First-principles data

amorphous InGaZnO4, O atom (bonded to 1 In and 3 Zn; 3.20 Å from the defect) at an O vacancy (charge 0; the missing O was bonded to 2 Ga and 1 Zn; nearest metals Ga at 1.1 Å, Zn at 2.1 Å, Ga at 2.8 Å, Ga at 3.0 Å and Ga at 3.2 Å) / HSE06 on r²SCAN geometries (remark: such values missed their lab check; a learned potential made the glass) / ¹⁷O C_Q: -1.83 MHz
bare Mo(110), reaction MoO2Cl2 → MoO2Cl2* (between the inhibitors) at a full inhibitor layer of ethanol (bound by EtOH → C2H5O* + ½ H2; 5.9 per nm²), 1.54 nm² cell / optB88-vdW//r²SCAN+rVV10 (remark: not checked against measurements; the adsorbed precursor is ionized, so this holds only at about one per cell; the inhibitors move aside, over an unknown barrier; the top may be a constrained point on the way into the layer) / Ea from the adsorbed state: 0.37 eV
short-circuited TaC(111)/AlN(0001)/TaC(111) capacitor with a wurtzite film and Ta-terminated electrodes, 8 cation planes thick, rock-salt TaC strained to fit the film, abrupt single-domain model, planes counted from the interface that the polarization points away from / r²SCAN+rVV10 (remark: not checked against measurements) / Bader charge averaged over the cations in cation plane 7: 2.40 e / Bader charge averaged over the cations in cation plane 8: 1.76 e
amorphous In-Ga-Zn oxide (In:Ga:Zn = 4:2:3), O atom (neighbours In at 2.08 Å (which has 5 O), In at 2.09 Å (5 O), In at 2.11 Å (4 O); 2.45 Å from the defect) at interstitial H (charge -1; as H on metal; nearest metals In at 1.8 Å, In at 2.2 Å, Zn at 2.4 Å, In at 2.5 Å and In at 3.1 Å) / r²SCAN (remark: not checked against measurements; a learned potential made the glass; usually not the lowest form at this charge; without the cell's charged background, about 0.2 eV higher per unit of positive charge; with the core hole its sign may differ) / initial-state contribution to the O 1s binding energy shift from the average over O atoms in the defect-free film: -0.31 eV / defect-induced initial-state shift in the O 1s binding energy of the same atom: -0.73 eV
the gas-phase silylation TiCpCl3 + Si2H6 → Ti(SiH3)CpCl2 + SiH3Cl / transition-state theory with Eckart tunneling on ωB97M-V//ωB97X-D3(BJ) (remark: not checked against measurements) / log10 of the high-pressure-limit rate constant (cm³ molecule⁻¹ s⁻¹) at 100 °C: -43.4 / log10 of the high-pressure-limit rate constant (cm³ molecule⁻¹ s⁻¹) at 200 °C: -37.6 / log10 of the high-pressure-limit rate constant (cm³ molecule⁻¹ s⁻¹) at 300 °C: -33.8 / log10 of the high-pressure-limit rate constant (cm³ molecule⁻¹ s⁻¹) at 400 °C: -31.1
α-quartz silica, N_{O}-N_{O} associate, charge +1, spin 1/2, about C1 symmetry, nucleus: O with 2 Si at 1.59 to 1.64 Å, 3.59 Å from the atom with the most spin / HSE / principal component of A(¹⁷O) with the smallest absolute value: -11.4 MHz / ¹⁷O A-tensor eigenvalue of intermediate magnitude: -11.6 MHz / oxygen-17 hyperfine interaction tensor eigenvalue farthest from zero: -17.6 MHz / core-polarization contribution to the ¹⁷O isotropic hyperfine coupling constant: 1.20 MHz
hydrogenated amorphous silicon carbide (SiC:H) with 42% H (modelled as Si40C44H60), one N2 molecule, at one cell's lowest site, centred 2.46 Å from the nearest atom of the undisturbed glass, closest contact N to H 2.40 Å / rev-vdW-DF2 on r²SCAN+rVV10 geometries (remark: not checked against measurements; the glass is a bond-switching model) / gas insertion energy E_ins (w.r.t. the free gas, negative for binding): -0.15 eV
the gas-phase dissociative ionization e⁻ + SbF5 → SbF4 + F⁺ + 2 e⁻ / PBE0-D3(BJ)//ωB97X-D3(BJ) (remark: not checked against measurements) / reaction threshold energy from thermochemistry at 0 K: 21.43 eV